Task: estimate the r2SCAN+rVV10 result for monoclinic Cs2 Pa1 S6 Y2 [C2/m, No. 12].
Answer: energy above hull 0.0 meV/atom, cohesive energy 5.35 eV/atom, density 4.17 g/cm³ and formation energy with spin-orbit coupling -2.114 eV/atom

Q: What does DFT-r2SCAN give for tetragonal Ge2 Hg1 La2 [P4/mbm, No. 127]?
A: The mean Bader charge (La) is 1.46 e, the mean Bader charge (Hg) is -0.74 e and the mean Bader charge (Ge) is -1.09 e.

Task: estimate the DFT-r2SCAN result for orthorhombic Ce1 Ge2 Ni1 [Cmcm, No. 63] (remark: metallic, and in good metals electrons carry most of the heat).
Answer: bulk over shear modulus 1.72, longitudinal sound speed 4.74 km/s, transverse sound speed 2.71 km/s, mean sound speed 3.01 km/s, Debye temperature 338 K and minimum lattice thermal conductivity 0.80 W/(m K)

Task: estimate the DFT-r2SCAN result for orthorhombic Al1 Ga1 Ge1 Y2 [Pmmn, No. 59].
Answer: interband ε2 (3 eV) 11 and interband ε2 (5 eV) 10

Task: estimate the DFT-r2SCAN result for monoclinic Ag3 Ca2 F8 [C2/m, No. 12].
Answer: plasma frequency 0.56 eV, rms Fermi velocity 0.52 ×10⁵ m/s, resistivity times mean free path 90.7 ×10⁻¹⁶ Ω m², lowest plasma frequency 0.47 eV, highest plasma frequency 0.68 eV and resistivity times mean free path along best axis 69.5 ×10⁻¹⁶ Ω m²

Q: What does r2SCAN+rVV10 give for monoclinic C12H19N3O4 [Pc, No. 7]?
A: The calculated least direct gap is 2.20 eV.

Task: estimate the r2SCAN+U+rVV10 result for RbPbCuCl5 [C2/c].
Answer: calculated least direct gap 0.75 eV and calculated band gap with spin-orbit coupling 0.70 eV

Task: estimate the DFT-r2SCAN result for BaAu10Sb [Pmmm].
Answer: mean Bader charge (Ba) 1.43 e, mean Bader charge (Au) -0.18 e and mean Bader charge (Sb) 0.42 e

Q: What does r2SCAN+rVV10 give for CaLaO2I [P21/m]?
A: The formation energy is -3.11 eV per atom.

Q: What does DFT-r2SCAN give for tetragonal Nb1 Ni1 Ti4 [P4/mmm, No. 123]?
A: The width of hyperbolic range is 0.00 eV and the mean interband ε2 from 800 to 2500 nm is 50.

Task: estimate the r2SCAN+rVV10 result for monoclinic Cl6 Np1 Sc1 [C2/m, No. 12].
Answer: nearest neighbours (Sc–Cl) 2.49 Å and nearest neighbours (Np–Cl) 2.72 Å

Q: What does DFT-r2SCAN give for rhombohedral Ag4 Ca1 Ga2 Mg1 [R-3m, No. 166]?
A: The volume is 18.9 Å³ per atom.